First-principles data

AlI on Mo(321) by detailed balance with unit sticking on optB88-vdW//rev-vdW-DF2 (remark: the same calculation in rev-vdW-DF2 missed its lab check on binding energies) -> log10 of the desorption rate constant in s⁻¹ (200 °C) -24.9, log10 of the desorption rate constant in s⁻¹ (300 °C) -17.8, log10 of the desorption rate constant in s⁻¹ (400 °C) -12.8
N$_{2}$H$_{4}$ on Ru(10-15) by detailed balance with unit sticking on rev-vdW-DF2 (remark: this method missed its lab check on binding energies) -> log10 of the desorption rate constant in s⁻¹ (200 °C) -4.1, log10 of the desorption rate constant in s⁻¹ (300 °C) -0.5, log10 of the desorption rate constant in s⁻¹ (400 °C) 2.0